{"formula": "Tl2Cu2HfSe4", "sg": "C2/m", "case": "(010) surface, 7.7 Å film", "xc": "HISS+SOC", "theoretical min. direct gap [eV]": 1.944}
{"formula": "cadmium zinc telluride CdZn3Te4", "sg": "R3m", "xc": "HISS", "theoretical min. direct gap [eV]": 2.142}